Computed values

O vacancy near the interface of SiO2 on Si0.75Ge0.25(001) at the in-plane lattice constant of Si, 0.9 Å into the Si0.75Ge0.25 from interface 1, total charge 0, reaction: Si-Si + H2O → Si-OH + H-Si by RPBE (remark: one path at one site in one model; the bonds that change differ from those named; the reactants have a lower arrangement; not checked against measurements) -> ΔE‡ (forward) 0.48 eV, total-energy change from initial to final state -0.81 eV
SiO2 on Si0.5Ge0.5(001) strained to Si, Si dangling bond (backed by two Si and one Ge, a model of the Pb1 centre) near the interface, 1.0 Å into the Si0.5Ge0.5 from interface 1, total charge -1, reaction: Si-H + H in a bond of the channel → bare Si + H2 by DFT (r2SCAN) (remark: one path at one site in one model; the bonds that change differ from those named; the same calculation in HSE06 missed its lab check) -> ΔE‡ (forward) 1.14 eV
a Ge dangling bond (backed by three Ge) near the interface of Al2O3 on Ge(001), 0.7 Å into the Ge from interface 1, the upper (001) face of Ge against Al2O3, total charge 0, reaction: Ge-H → H in one of that atom's back bonds by DFT (r2SCAN) (remark: one path at one site in one model; a route with other bond changes is lower; not checked against measurements) -> ΔE‡ (forward) 0.99 eV, reverse activation energy 0.47 eV
an O vacancy near the interface of nitrided SiO2 on the polar faces of 4H-SiC, 0.4 Å into the amorphous SiO2 from interface 1, the Si face, (0001), of 4H-SiC against nitrided SiO2, total charge 0, reaction: Si-Si + HCl → Si-Cl + H-Si by RPBE (remark: one path at one site in one model; may include a change elsewhere in the stack; not checked against measurements) -> ΔE‡ (forward) 0.88 eV, reverse activation energy 1.60 eV, total-energy change from initial to final state -0.72 eV